Crystal & Space group & Case & Theory & Calculated maximum gap around the Fermi energy [eV] & Calculated occupied-unoccupied gap [eV] \\
\hline
tetragonal Fe4 Si3 Ti1 & P4/mmm & tin atom occupying a silicon lattice site (Sn(Si)) (site 1 of 3), 1 in 12 & DFT-HSE06 & 1.101 & 1.101 \\
monoclinic Ge1 O8 Ti1 Zr2 & P2 & silicon atom occupying a germanium lattice site (Si(Ge)), 1 in 4 & DFT-HSE06 & 4.532 & 4.532 \\